Within HSE06 hybrid DFT, a Ni interstitial defect in hexagonal GaN (net spin moment: 1 μB for charge +1, 0 μB for charge 0) is found to have a mass-weighted displacement ΔQ between the charge states (+1/0) of 4.18 amu^½ Å and a largest displacement of an atom between the charge states (+1/0) of 0.42 Å. the gas-phase reaction Sc(OMe)3 → ScH(OMe)2 + HCHO was studied in ωB97M-V//PBE0-D3(BJ) (remark: not checked against measurements; the saddle lies below the separated products), where its activation enthalpy at 298 K (one step) equals 180.2 kJ/mol, its Gibbs energy of activation at 298 K and 1 bar (one step) equals 184 kJ/mol, its Gibbs energy of activation at 500 K and 1 bar (one step) equals 185 kJ/mol and its Gibbs energy of activation at 700 K and 1 bar (one step) equals 185 kJ/mol. Within r2SCAN+rVV10, polar orthorhombic (Pca21) HfO2 with Al on 6.25% of the cation sites and Ta on 6.25% of the cation sites ((001) film at -2% biaxial strain, one quasi-random Hf28Al2Ta2O64 cell) is found to have a mean Bader charge of Al of 2.60 e, a mean Bader charge of Hf of 2.72 e, a mean Bader charge of Ta of 3.04 e and a mean Bader charge of O of -1.37 e. Within DD-r2SCAN, a complex of a vacancy on the O sublattice and a H interstitial defect in bixbyite In2O3 (N↑ − N↓ equivalent to 1 μB at q = +2 and 0 μB at q = +1, higher-lying local minimum at q = +1) (remark: one charge is never the lowest (negative U); the pair isn't bound at some charges; the host also self-traps holes; such values missed their lab check) is found to have an emission width at 0 K (hole capture at charge +1) of 0.40 eV. An O atom (bonded to 2 In and 1 Ga; to 2 In, 1 Ga and 1 Zn without the defect; 2.93 Å from the defect) at an O vacancy (charge +2; the missing O was bonded to 2 In, 1 Ga and 1 Zn; nearest metals Ga at 2.1 Å, In at 2.2 Å, In at 2.7 Å, Zn at 2.9 Å and Ga at 3.1 Å) in amorphous InGaZnO4 of low density (4.75 g/cm³) was studied in r2SCAN meta-GGA (remark: not checked against measurements; a learned potential made the glass; includes a lasting rearrangement of the glass; without the cell's charged background, about 0.2 eV higher per unit of positive charge; with the core hole its sign may differ), where its initial-state O 1s binding-energy shift (relative to its element's mean in the defect-free film) equals 0.31 eV and its initial-state O 1s binding-energy shift (relative to the same atom without the defect) equals -0.17 eV. The reaction O-H* + (O)2MoF4* → (O)3MoF3* + HF (later ligand exchange; following O-H* + MoF6 → O-MoF5* + HF and then O-H* + O-MoF5* → (O)2MoF4* + HF; the grafted Mo is bonded to two O and one OH of the surface) on hydroxylated (0001) surface of α-Al2O3 with a bridging OH density of 15.3 nm⁻² (surface supercell of 1.37 nm²) was studied in rev-vdW-DF2//r2SCAN+rVV10 (remark: r2SCAN+rVV10 missed its lab check on barriers), where its activation barrier equals 0.67 eV, its reverse barrier (from the adsorbed products) equals 0.43 eV and its overall barrier (largest rise from any state to a later one, desorption included) equals 0.86 eV. Within HSE06+rVV10 on r2SCAN+rVV10 geometries, one Rh atom on free-standing graphene with a four-atom hole (one C and its three neighbours) whose 6 rim atoms each carry one H (remark: not checked against measurements; leaving the opening costs more) is found to have a barrier to pass through the sheet from where it lands of 0.40 eV. Within RPBE//r2SCAN+rVV10, the etch step *MoOCl + *Cl → MoOCl2(g) (the Mo is an adatom, and takes Cl from the terrace) on Mo(110) with 3.6 Cl per nm² on its terrace (1.12 nm² cell) (remark: not checked against measurements; the open-shell product is less sure) is found to have a reaction energy (to the separated products) of 3.50 eV and a desorption energy of the gaseous product (from its lowest adsorbed form found) of 3.17 eV. Ni on Ta's site in Ta3N5 (space group Cmcm) (on the 8f site with 6 N neighbours at a mean 2.09 Å) was studied in r2SCAN meta-GGA, where its Bader charge of the Ni atom (defect charge -1) equals 1.25 e, its Bader charge of the Ni atom (defect charge -2) equals 1.20 e and its Bader charge of the Ni atom (defect charge -3) equals 1.15 e. Within r2SCAN+rVV10, wurtzite AlN with 50% Sc on the cation sublattice, the Sc atoms occupying only every other basal plane (zero stress, Al24Sc24N48 supercell, homogeneous polarization switching via the layered hexagonal phase) (remark: not checked against measurements) is found to have a switching barrier of 72.0 meV per formula unit and an energy of the reversed state relative to the start, with the dopants left in place of 0.0 meV per formula unit. Within rev-vdW-DF2, the reaction 1/2 [RhCl(PF3)2]2(g) + 1/4 CH3OH(g) → Rh(s) + 2 PF3(g) + 1/4 CO(g) + HCl(g) (remark: this method missed its lab check, putting depositions too far uphill) is found to have an electronic reaction energy of 1.45 eV, a reaction free energy with each gas at 1 bar (200 °C) of -0.64 eV, a reaction free energy with each gas at 1 bar (300 °C) of -1.02 eV and a reaction free energy with each gas at 1 bar (400 °C) of -1.39 eV. GeCl4 on the bare NiAl(110) surface (intact molecule, surface coverage 1.08 nm^-2) was studied in r2SCAN+rVV10 (remark: at best metastable, as a reacted form is lower in r2SCAN+rVV10), where its net Bader charge on the adsorbate equals -0.06 e and its work function change on adsorption equals -0.17 eV. Within LAK, orthorhombic TaNiB2 (space group Pnma) (r²SCAN geometry, b < a < c setting) is found to have a ballistic conductance per area (across the (111) plane) of 0.348 ×10¹⁵ S/m². the reaction Ru(EtCp)2* → Ru(EtCp)* + (EtCp)* on Ru(0001) precovered with 0.6 (EtCp) per nm² (1.59 nm² cell) was studied in RPBE//rev-vdW-DF2 (remark: any barrier to entering the layer is left out; DFT didn't follow the whole path), where its energy of the transition state relative to the gas-phase reactant equals 2.59 eV. Within harmonic transition-state theory on rev-vdW-DF2, the reaction H2O* + O* → 2 OH* on Co/Si-terminated CoSi2(110) (remark: this method missed its lab check on barriers) is found to have a log10 of the forward rate constant in s⁻¹ (200 °C, per site at unit coverages) of 11.3, a log10 of the forward rate constant in s⁻¹ (300 °C, per site at unit coverages) of 11.3, a log10 of the forward rate constant in s⁻¹ (400 °C, per site at unit coverages) of 11.3 and a log10 of the backward rate constant in s⁻¹ (300 °C, per site at unit coverages) of 10.0. Within ωB97M-V//ωB97X-D3(BJ), the gas-phase dissociative electron attachment e⁻ + PEt → P + C2H5⁻ (remark: not checked against measurements) is found to have a thermochemical threshold energy at 0 K of 2.89 eV. Within scalar-relativistic LDA, the argon–palladium neutral-atom pair in isolation (collision: head-on, energy: CM frame, electronic state: lowest found) (remark: not checked against measurements) is found to have a distance of closest approach (at 1 eV) of 1.857 Å, a distance of closest approach (at 3 eV) of 1.721 Å, a distance of closest approach (at 10 eV) of 1.517 Å, a distance of closest approach (at 30 eV) of 1.289 Å, a distance of closest approach (at 100 eV) of 1.022 Å and a distance of closest approach (at 300 eV) of 0.801 Å. Within PBE0-D3(BJ), the gas-phase reaction Ni(CO)3(PH3) → Ni(CO)3 + PH3 is found to have a Ni-P distance to the leaving ligand in the reactant of 2.191 Å, a total Wiberg-Mayer bond order to the leaving ligand of 0.30, a relaxed force constant of the bond that breaks of 124 N/m, a Bader charge on the leaving ligand in the reactant of 0.14 e and an electronic dissociation energy to unrelaxed fragments of 137 kJ/mol. Within DFT (PBEsol), the [001]-oriented step edge on the (110) face of cubic RuAl (space group Pm-3m) (unreconstructed single-layer step, vicinal (430) surface, terrace width 14.7 Å, most stable edge termination in PBEsol at mid-range chemical potentials, lowest-coordinated atom Al (CN 8), 0.5 excess Al atoms per period relative to bulk and terraces, averaged over Ru atoms with CN 10 (cutoff 3.09 Å)) is found to have an outward displacement from the bulk site (normal to the vicinal surface) of -0.05 Å, a mean change in its bond lengths from the bulk of -0.9 % and a centre of its occupied d states (relative to the Fermi level) of -1.88 eV. the Sn-for-Nb substitution at a (11-20)-plane 180° domain wall in the R3c phase of LiNbO3 (Y-wall, charge state -1, defect site (0.5, 0.5, 0.5) in rhombohedral coordinates of the non-polar reference structure, 82 Å² wall area per defect) was studied in HSE06 on r2SCAN+rVV10 geometries (remark: not checked against measurements; uncorrected for its images' field, which can attract the wall), where its barrier for the wall to step through the defect (easier direction) equals 0.108 eV, its barrier for the wall to step through the defect (harder direction) equals 0.109 eV, its highest overall climb for the wall to pass the defect (easier direction) equals 0.385 eV and its highest overall climb for the wall to pass the defect (harder direction) equals 0.390 eV. Within ωB97M-V/SMD//B3LYP-D4, Si–O bond cleavage in SiF3-OB(OH)2 (a borosilicate glass cluster model) by HF2⁻ in aqueous solution (associative pathway, 3 additional explicit waters, etchant concentration 1 mol/L) (remark: this method missed its lab check; the change with temperature is unreliable) is found to have a Gibbs energy barrier at 80 °C (largest rise from the reactants or any minimum reached first) of 27.8 kJ/mol and a log10 of the Eyring rate per bond in s⁻¹ (80 °C, 1 mol/L of etchant) of 8.8. the gas-phase reaction GeH2(py) → GeH2 + pyridine (py: pyridine) was studied in ωB97M(2)//PBE0-D3(BJ) (remark: not checked against measurements), where its bond dissociation enthalpy at 298 K equals 108.4 kJ/mol. The reaction Si (adatom) + Ga (top layer) → Si (top layer) + Ga (adatom) (an adatom's exchange into the top layer) on clean (10-10) face of GaN (surface supercell of 1.32 nm²) was studied in HSE06-D3(BJ)//r2SCAN+rVV10 (remark: not checked against measurements), where its activation barrier equals 0.95 eV and its reverse barrier equals 2.56 eV. an O vacancy near the a-HfO2/monolayer-MoS2 interface (at a depth of 5.2 Å in amorphous HfO2 from interface 1, 4-fold coordinated by Hf) was studied in HISS (remark: one site in one model; one charge is only metastable; the same calculation in HSE06 missed its lab check), where its transition level above valence band of monolayer MoS2 (+1/0) equals 2.79 eV.